Relaxed structures from a DFT study of these cases:
- C on O's site with added H near the interface of amorphous HfO2 on amorphous InGaZnO4
- C on O's site near the interface of amorphous HfO2 on amorphous InGaZnO4

They can include metastable forms and reference structures, such as a clean host or a free molecule. Learned potentials proposed many of the starting structures, and made any amorphous part.

A periodic cell (Ga20Hf40In20O160Zn20), relaxed in r2SCAN:
260
Lattice="11 0 0 0 11 0 0 0 26.3517" pbc="T T T"
O 7.812 1.136 0.024
O 5.931 8.47 0.096
In 1.733 9.374 0.207
O 5.009 0.106 0.418
Ga 0.715 4.432 0.621
O 3.375 8.091 0.609
In 9.55 2.088 0.945
O 10.214 5.811 0.896
Zn 5.004 2.032 0.974
O 0.182 8.203 1.105
O 4.26 5.048 1.4
O 7.51 9.882 1.51
O 1.666 5.557 1.741
O 7.103 5.702 1.675
Zn 6.939 7.813 1.696
In 4.574 9.625 1.766
In 9.66 9.779 1.848
O 0.59 2.862 1.875
In 1.724 1.067 1.972
Zn 7.088 0.666 2.074
O 6.475 2.551 2.178
O 2.473 10.088 2.172
O 3.509 2.084 2.263
Zn 5.836 4.425 2.425
Ga 8.851 5.673 2.363
Ga 0.46 6.826 2.363
In 3.439 6.757 2.375
O 8.756 7.666 2.413
O 9.207 3.819 2.503
Zn 3.037 3.961 2.552
O 8.938 1.088 2.893
O 5.274 7.936 2.858
O 5.379 0.106 3.212
O 1.749 7.734 3.339
Zn 7.943 2.766 3.485
O 10.378 5.971 3.634
In 0.073 3.883 3.746
Ga 1.399 9.549 3.72
O 1.131 0.517 4.005
O 4.874 3.861 4.009
O 10.423 9.367 3.955
Zn 4.458 1.932 4.071
O 2.028 4.261 4.196
O 7.694 5.976 4.388
O 5.891 10.631 4.476
In 9.189 7.638 4.561
In 10.045 0.462 4.671
O 3.766 6.595 4.657
In 5.848 7.272 4.8
O 10.412 2.572 5.207
O 7.454 3.128 5.27
O 2.395 9.506 5.303
O 5.543 0.708 5.369
In 3.651 4.571 5.485
O 7.421 8.482 5.469
O 8.24 0.292 5.839
O 3.333 2.13 5.787
Ga 7.343 4.859 5.817
Ga 2.934 7.817 5.794
In 1.955 0.574 6.066
Ga 7.069 1.632 6.227
O 5.73 5.612 6.265
O 9.998 7.404 6.458
O 0.049 10.651 6.467
O 4.645 8.204 6.629
Ga 7.705 9.751 6.718
Ga 10.538 3.004 6.988
Zn 0.317 8.742 6.951
O 1.805 7.336 7.143
O 0.084 4.706 7.39
O 8.297 4.95 7.428
Zn 4.083 2.349 7.518
O 3.372 4.475 7.534
Ga 9.788 6.042 7.616
O 0.842 1.83 7.701
O 6.099 2.226 7.686
Zn 5.723 6.827 7.748
O 9.053 2.189 7.779
Ga 4.559 9.599 7.776
O 3.196 10.839 7.765
O 6.261 10.238 7.935
Zn 1.754 5.562 7.955
O 8.98 9.645 8.022
In 10.159 0.368 8.338
O 7.212 7.322 8.845
In 7.715 3.457 8.893
O 0.663 9.473 8.886
Zn 6.079 0.851 9.166
O 4.481 6.47 9.214
Zn 1.594 2.325 9.342
Ga 4.123 4.551 9.338
O 10.358 6.595 9.329
Ga 2.321 10.159 9.292
O 3.612 2.686 9.403
O 3.805 9.025 9.617
In 7.802 9.139 9.713
O 5.988 4.458 9.931
O 2.357 5.37 10
Ga 0.064 8.196 10.105
O 7.117 2.017 10.289
O 2.088 0.555 10.406
O 10.032 0.827 10.382
Ga 3.191 7.076 10.455
O 8.962 3.995 10.584
In 6.33 6.485 10.592
O 5.021 0.389 10.739
Ga 9.641 5.691 10.814
O 9.547 8.701 10.94
O 0.832 2.92 10.957
O 1.656 7.972 11.062
O 6.301 8.561 11.244
Ga 4.826 9.646 11.171
In 8.157 0.392 11.283
In 3.6 1.73 11.398
Zn 0.511 0.453 11.543
Ga 1.663 4.421 11.56
Zn 6.842 3.241 11.744
O 8.177 6.37 11.685
O 3.517 3.833 11.837
O 0.098 5.433 11.901
O 4.474 6.63 11.851
In 9.943 3.026 12.238
O 0.618 9.949 12.719
O 8.041 1.993 12.831
Ga 4.379 5.089 12.829
O 4.08 9.293 12.774
In 8.75 8.336 12.859
Ga 1.231 8.274 13.028
O 6.123 4.415 13.069
O 10.972 1.505 13.231
O 8.382 10.415 13.211
O 3.018 1.076 13.29
Zn 5.502 8.088 13.39
O 1.402 3.927 13.478
O 2.1 6.653 13.519
O 10.568 7.496 13.547
Zn 7.77 5.644 13.574
O 9.501 4.473 13.855
O 7.21 7.495 13.893
Zn 10.461 10.688 14.012
Hf 0.277 5.617 14.087
Zn 3.256 10.291 14.199
Hf 1.638 2.126 14.337
O 4.213 5.387 14.646
Hf 7.738 0.876 14.686
O 1.932 8.801 14.862
O 5.893 2.207 15.066
O 4.732 8.069 15.239
Hf 5.651 4.16 15.347
Hf 3.013 7.027 15.344
O 7.351 5.086 15.491
O 9.31 10.905 15.539
O 0.974 0.297 15.593
O 8.739 2.333 15.721
O 6.412 10.78 15.743
O 3.13 2.643 15.752
O 0.414 2.841 15.816
O 10.222 5.966 15.836
O 1.684 5.48 15.898
O 3.845 10.567 16.04
Hf 9.136 4.29 16.119
Hf 4.67 1.283 16.456
Hf 10.348 1.267 16.684
Hf 5.695 9.106 16.678
Hf 1.162 9.594 16.746
O 7.372 8.051 16.96
O 10.672 8.174 17.137
O 2.278 7.749 17.177
Hf 1.842 3.409 17.32
O 5.41 4.322 17.302
Hf 0.522 6.329 17.43
O 10.818 4.252 17.614
O 8.24 4.69 17.887
O 4.932 7.389 17.85
O 10.485 10.554 17.882
O 5.859 1.482 18.033
Hf 6.636 6.167 18.134
Hf 8.931 8.75 18.125
O 3.457 2.333 18.225
O 2.285 10.21 18.233
O 1.033 1.835 18.275
O 9.325 1.972 18.306
O 5.085 9.878 18.548
O 2.038 5.139 18.565
O 7.914 10.411 18.597
Hf 3.468 8.473 18.971
Hf 5.176 3.249 19.119
O 8.008 7.207 19.213
Hf 9.714 3.821 19.275
O 10.507 6.086 19.298
Hf 2.487 0.841 19.541
Hf 9.545 0.429 19.625
Hf 6.225 0.223 19.728
O 5.75 5.346 19.701
O 1.583 7.775 19.709
O 9.889 8.823 19.985
O 6.788 2.569 20.141
O 4.492 1.286 20.309
Hf 1.3 5.756 20.373
O 0.422 0.176 20.526
O 8.531 4.827 20.523
O 0.355 4 20.649
O 4.181 7.615 20.646
O 2.893 9.956 20.571
O 9.6 2.22 20.744
O 4.076 3.861 20.734
O 7.994 0.197 20.939
Hf 9.186 6.743 20.888
Hf 0.697 9.126 21.024
O 2.175 2 21.228
O 5.883 9.922 21.427
Hf 4.576 5.74 21.542
Hf 7.445 3.575 21.731
Hf 0.299 2.213 21.814
O 0.084 6.997 21.767
O 7.819 7.844 21.896
O 2.467 5.93 21.999
Hf 4.015 2.34 22.217
Hf 4.062 9.283 22.191
O 6.379 5.229 22.333
Hf 7.783 9.825 22.406
O 9.973 9.574 22.525
O 1.993 8.674 22.578
O 3.942 0.275 22.773
O 6.037 2.45 22.815
O 8.828 5.664 22.842
O 4.967 7.396 23.076
O 8.614 2.864 23.216
O 4.04 4.292 23.169
O 0.525 0.827 23.388
O 0.289 3.413 23.451
Hf 7.127 6.777 23.511
Hf 1.462 6.957 23.471
O 8.404 0.101 23.989
O 6.999 8.798 24.085
O 3.077 2.164 24.162
Hf 9.588 4.419 24.255
Hf 10.308 10.433 24.331
O 6.019 0.331 24.534
O 3.816 9.381 24.46
Hf 7.15 2.066 24.574
O 10.973 6.057 24.584
Hf 4.019 0.385 24.81
O 2.905 6.367 24.807
O 0.544 8.656 24.86
Hf 1.075 2.114 24.952
Hf 3.928 4.33 25.091
O 5.57 5.833 25.113
O 8.325 6.523 25.221
Hf 4.503 7.619 25.19
O 7.992 3.783 25.417
O 5.32 2.883 25.59
O 10.666 0.861 25.829
Hf 10.067 7.371 25.848
O 9.156 9.26 25.78
Hf 7.173 10.082 25.756
O 10.556 3.424 25.887
O 2.125 3.74 25.917
O 2.238 0.433 26.015
Zn 7.039 5.209 26.207
